First-principles data

Within MACE-MPA-0 (machine-learned potential), LaSi3 in #221 is found to have a bulk modulus of 83 GPa.
O2TlYb in #166 was studied in MACE-MPA-0 (machine-learned potential) (remark: doubtful: it relaxed to a cell whose proportions differ from the given one's by over 8%), where its bulk modulus equals 99 GPa.
Within SevenNet-0 (machine-learned potential), O8PSc2V in #38 is found to have a bulk modulus of 78 GPa.
MgOSc2Zr in #123 was studied in MACE-MPA-0 (machine-learned potential), where its bulk modulus equals 102 GPa.
Within SevenNet-0 (machine-learned potential), Sr2CaBi2 in Cmc21 is found to have a bulk modulus of 23 GPa.
CoMoTi in #44 was studied in r²SCAN, where its bulk modulus equals 210 GPa.
Within SevenNet-0 (machine-learned potential), Ga6OS2Se6 in #44 is found to have a bulk modulus of 25 GPa.
Within r²SCAN, La2Pt4Si3Ta in #115 (using the Ca2TaPt4Si3 cell parameters) is found to have a bulk modulus of 194 GPa.
AsScZr2 in #63 was studied in MACE-MPA-0 (machine-learned potential), where its bulk modulus equals 93 GPa.
Cu4Al3 in R3 was studied in PET-MAD-S 1.6 (machine-learned potential), where its bulk modulus equals 115 GPa.
IrCuZn6 in Pmm2 was studied in GGA-PBEsol, where its bulk modulus equals 137 GPa.
Within GGA-PBEsol, Zn5Ir6Al in Immm is found to have a bulk modulus of 239 GPa.
Within r²SCAN, Ga5LaNi in #123 is found to have a bulk modulus of 80 GPa.
Within GGA-PBEsol, CdPb3Te4 in #166 is found to have a bulk modulus of 48 GPa.
Al2CoSi2 in #12 was studied in MACE-MPA-0 (machine-learned potential), where its bulk modulus equals 117 GPa.
Within PET-OMAD-S (machine-learned potential), Ga2MgN4Sn in #25 is found to have a bulk modulus of 145 GPa.
Within EAM (force field), Au2Mo in #71 is found to have a bulk modulus of 153 GPa.
Within rVV10, HfS8SnV2 in #10 is found to have a bulk modulus of 42 GPa.
Within PET-OMAD-S (machine-learned potential), Br6SbTlZn in #149 is found to have a bulk modulus of 17 GPa.
Within r²SCAN, ordered ZrVSi0.25Ge0.75 in #6 is found to have a bulk modulus of 159 GPa.
Cd5Sc4Zr in #123 was studied in GGA-PBEsol, where its bulk modulus equals 81 GPa.
Ba2PbS3 in P-3m1 was studied in r²SCAN, where its bulk modulus equals 49 GPa.
Within GGA-PBEsol, AlLa2MnO6 in #123 (remark: doubtful) is found to have a bulk modulus of 201 GPa.
F6HgNi in #148 was studied in GGA-PBEsol, where its bulk modulus equals 34 GPa.
BiCdGaSe in #160 was studied in GGA-PBEsol, where its bulk modulus equals 46 GPa.
PdRhV6 in #200 was studied in HSE, where its bulk modulus equals 235 GPa.
Hf5WZn2 in I4/mmm was studied in HSE (remark: doubtful: the cell is unstable against strain in DFT), where its bulk modulus equals 127 GPa.
Within SevenNet-l3i5 (machine-learned potential), Li2CaMgBr6 in R3 is found to have a bulk modulus of 25 GPa.
ordered K0.5Na0.5Mg0.5Cd0.5Bi in #25 was studied in MACE-MPA-0 (machine-learned potential), where its bulk modulus equals 14 GPa.
CdK2Sn in #63 was studied in r²SCAN, where its bulk modulus equals 15 GPa.
Within HSE, AgCoCuPt in #25 is found to have a bulk modulus of 140 GPa.
Within PET-OMat-S (machine-learned potential), CuGe2Ir4Mn in #123 (remark: not the ground state) is found to have a bulk modulus of 219 GPa.